{"compound": "bare Ru(0001) versus amorphous HfO2 with 6.7 OH per nm²", "system": "initial uptake of tetrakis(dimethylamido)hafnium after the inhibitor (dimethylamino)trimethylsilane (100 Pa; a layer with a one-molecule gap in each cell wherever it stays), precursor at 10 Pa", "method": "transition-state theory on r²SCAN+rVV10 (no better than guessing on published processes)", "remark": "this method missed its lab check on sticking probabilities; first steps on ideal surfaces, not a film's selectivity; one patch of a glass that a learned potential made; this approach missed its lab check on selectivity; uptake on HfO2 is rough; uptake on Ru(0001) may be too high", "log10 of the uptake rate on Ru(0001) over that on HfO2 (150 °C)": 0.0, "log10 of the uptake rate on Ru(0001) over that on HfO2 (250 °C)": 0.0}